Computed values

PBEsol gives NiAu4Ag (P4/mmm) a ΔE_f of 0.00 eV/atom. PBEsol gives Hf2ZrAlC4 (Pmmm, no. 47) a ΔE_f of -0.51 eV/atom. PBEsol+D3(BJ)-ATM+SOC gives NaAgPo (P4/nmm, no. 129) a ΔE_f of -0.32 eV/atom. PBEsol gives ordered RhCd0.5Zn1.5 (Cmmm, no. 65) a ΔE_f of -0.28 eV/atom. MS-B86bl gives LiYAuAl (F-43m, no. 216) a ΔE_f of -0.68 eV/atom. r2SCAN predicts that C2SiGe3 (Imm2) has a ΔE_f of 0.81 eV/atom. SCAN+rVV10 gives MgPtPdSi (F-43m) a ΔE_f of -0.75 eV/atom. r2SCAN predicts that TaNbGe2Si2 (C2/m, no. 12) has a ΔE_f of -0.28 eV/atom.